Calculated properties

Q: What does r2SCAN give for an H atom (neighbours In at 1.80 Å (which has 5 O), In at 2.25 Å (5 O), In at 2.35 Å (5 O); nearest O at 2.28 and 2.45 Å) at an O vacancy holding one H (charge -1; as H on metal; the missing O was bonded to 3 In and 1 Ga; nearest metals Ga at 1.5 Å, Zn at 1.9 Å, Ga at 2.2 Å, Zn at 3.2 Å and Ga at 3.3 Å) in a-InGaZnO4 (remark: such values missed their lab check, which had only other elements; a learned potential made the glass; metals trap two of the electrons, and in HSE06 such forms are almost never as stable as charge +1)?
A: The ²H C_Q is 0.041 MHz and the asymmetry parameter of the nuclear quadrupole interaction is 0.13.